{"compound": "tetragonal HfTaC2", "space_group": "P4/mmm", "method": "DFT (LDA)", "density of states within about 0.2 eV of the Fermi level [states/eV per atom]": 0.274, "mean Fermi velocity [10⁵ m/s]": 7.880}
{"compound": "CuNiSeTe", "space_group": "R3m", "system": "at 8 GPa", "method": "AM05", "density of states within about 0.2 eV of the Fermi level [states/eV per atom]": 0.584, "mean Fermi velocity [10⁵ m/s]": 5.751}
{"compound": "CsCl-type TiRu", "system": "-2.4% (001) biaxial strain", "method": "DFT-PBE", "density of states within about 0.2 eV of the Fermi level [states/eV per atom]": 0.265, "mean Fermi velocity [10⁵ m/s]": 7.107, "energy relative to the unstrained cell [meV/atom]": 26.59, "mean in-plane stress, positive in tension [GPa]": -12.06}
{"compound": "hexagonal MgCuO2", "space_group": "P-6m2", "method": "r2SCAN+D4", "remark": "doubtful: a missing or small moment may come from starting with too little spin, or none", "density of states within about 0.2 eV of the Fermi level [states/eV per atom]": 0.426, "mean Fermi velocity [10⁵ m/s]": 2.983}
{"compound": "monoclinic RuCu3", "space_group": "C2/m", "system": "same cell size and shape as CoCu3", "method": "DFT-PBEsol", "density of states within about 0.2 eV of the Fermi level [states/eV per atom]": 0.514, "mean Fermi velocity [10⁵ m/s]": 4.141}
{"compound": "rhombohedral MnFe3", "space_group": "R-3m", "system": "ε_biax = +1% in the (11-20) plane, all other strains zero", "method": "DFT-PBEsol", "density of states within about 0.2 eV of the Fermi level [states/eV per atom]": 1.179, "mean Fermi velocity [10⁵ m/s]": 2.644, "spin polarisation near the Fermi level [%]": 52.33, "largest spin moment on one atom [μB]": 2.077, "mean in-plane stress, positive in tension [GPa]": 5.336}
{"compound": "rock salt hafnium mononitride", "space_group": "Fm-3m", "method": "PW91", "density of states within about 0.2 eV of the Fermi level [states/eV per atom]": 0.311, "mean Fermi velocity [10⁵ m/s]": 10.69}
{"compound": "CdI2-type titanium ditelluride", "method": "PBE+D3(BJ)", "density of states within about 0.2 eV of the Fermi level [states/eV per atom]": 0.469, "mean Fermi velocity [10⁵ m/s]": 4.632, "Drude plasma energy (mean over directions) [eV]": 3.506, "Drude plasma energy (in the basal plane) [eV]": 3.973, "Drude plasma energy (along c) [eV]": 2.307, "resistivity times mean free path, ρλ (mean over directions) [10⁻¹⁶ Ω m²]": 20.24}
{"compound": "tetragonal TiVCu3Pb3", "space_group": "P4mm", "method": "MS2", "density of states within about 0.2 eV of the Fermi level [states/eV per atom]": 0.608, "spin polarisation near the Fermi level [%]": 38.27, "largest spin moment on one atom [μB]": 2.140}
{"compound": "tetragonal copper(II) oxide (CuO)", "space_group": "P42/mmc", "method": "PBE+D3(BJ)", "density of states within about 0.2 eV of the Fermi level [states/eV per atom]": 0.567, "mean Fermi velocity [10⁵ m/s]": 2.899}
{"compound": "orthorhombic NiZnSn8", "space_group": "C222", "method": "RPBE", "density of states within about 0.2 eV of the Fermi level [states/eV per atom]": 0.496}
{"compound": "orthorhombic Mn2Fe2PdNi3", "space_group": "Pmmm", "system": "+1.5% strain applied along the [010] axis", "method": "DFT-r2SCAN", "density of states within about 0.2 eV of the Fermi level [states/eV per atom]": 0.526, "spin polarisation near the Fermi level [%]": -45.98, "largest spin moment on one atom [μB]": 3.777}